DFT results

isolated slab with 6 metal-atom layers built from bulk P42/nmc Hf₀.₅Zr₀.₅O₂ in the (112) orientation, 3.6 x 3.6 x 5.2 Å reference cell for hkl, interleaved Hf and Zr planes, uncovered surfaces by LDA on r2SCAN+rVV10 geometries (remark: not checked against measurements; the film left that phase as it relaxed, and what it became depends on the search) → surface excess energy per unit area relative to the parent crystal, averaged over both sides 1.657 J/m^2, relative energy with the bulk monoclinic (P21/c) phase set to zero 716.9 meV per cation, absolute vacuum-level difference between the two surfaces 0.00 eV